Calculated properties

Task: estimate the r²SCAN with spin–orbit coupling result for electrons in Sr3P6O6N8 in P-3.
Answer: highest power factor over relaxation time (with a coefficient of at least 100 microvolt per K, 300 K) 3.2 ×10¹⁰ W/(m K² s)

Q: What does HSE06 with spin–orbit coupling give for mobile electrons in ordered MgTe$_{0.8}$S$_{0.2}$ in #119?
A: The highest power factor over relaxation time (300 K) is 1.9 ×10¹⁰ W/(m K² s), the highest power factor over relaxation time (600 K) is 5.0 ×10¹⁰ W/(m K² s) and the highest power factor over relaxation time (900 K) is 12 ×10¹⁰ W/(m K² s).

Task: estimate the r²SCAN with spin–orbit coupling result for electrons in Sr2SnO4 in P42/ncm.
Answer: highest power factor over relaxation time (300 K) 2.6 ×10¹⁰ W/(m K² s), highest power factor over relaxation time (600 K) 7.4 ×10¹⁰ W/(m K² s) and highest power factor over relaxation time (900 K) 13 ×10¹⁰ W/(m K² s)

Q: What does r²SCAN with spin–orbit coupling give for mobile electrons in trigonal potassium fluorogermanate?
A: The highest power factor over relaxation time (300 K) is 3.4 ×10¹⁰ W/(m K² s), the highest power factor over relaxation time (600 K) is 9.2 ×10¹⁰ W/(m K² s) and the highest power factor over relaxation time (900 K) is 16 ×10¹⁰ W/(m K² s).

Q: What does HSE06 with spin–orbit coupling give for mobile electrons in ordered Mg$_{0.5}$Cd$_{0.5}$Te in #115?
A: The highest power factor over relaxation time (300 K) is 1.6 ×10¹⁰ W/(m K² s), the highest power factor over relaxation time (600 K) is 5.0 ×10¹⁰ W/(m K² s) and the highest power factor over relaxation time (900 K) is 13 ×10¹⁰ W/(m K² s).

Q: What does HSE06 with spin–orbit coupling give for mobile electrons in K$_5$CuSb$_2$ in #166?
A: The highest power factor over relaxation time (with a coefficient of at least 100 microvolt per K, 300 K) is 1.8 ×10¹⁰ W/(m K² s) and the highest power factor over relaxation time (with a coefficient of at least 100 microvolt per K, 600 K) is 26 ×10¹⁰ W/(m K² s).

Q: What does r²SCAN with spin–orbit coupling give for mobile electrons in AgAuF$_6$ in #148 (remark: The undoped crystal's own electrons and holes change the coefficient by 10 μV/K or more up to 10¹⁸ per cm³ at 600 K and up to 10¹⁹ at 900 K, and the second set's often at heavier doping and lower temperature too. Those values, of which some even have their sign reversed, hang on the gap, and on giving electrons and holes the same relaxation time. r2SCAN usually makes a gap too narrow. HSE06 gives these bands a gap of 1.39 eV)?
A: The highest power factor over relaxation time (300 K) is 26 ×10¹⁰ W/(m K² s), the highest power factor over relaxation time (600 K) is 65 ×10¹⁰ W/(m K² s) and the highest power factor over relaxation time (900 K) is 89 ×10¹⁰ W/(m K² s).

Q: What does HSE06 with spin–orbit coupling give for CB electrons in elpasolite BiKRb2F6 (remark: The electrons are so heavy that they may hop rather than move in bands, which the calculation assumes)?
A: The highest power factor over relaxation time (300 K) is 15 ×10¹⁰ W/(m K² s), the highest power factor over relaxation time (600 K) is 13 ×10¹⁰ W/(m K² s) and the highest power factor over relaxation time (900 K) is 10 ×10¹⁰ W/(m K² s).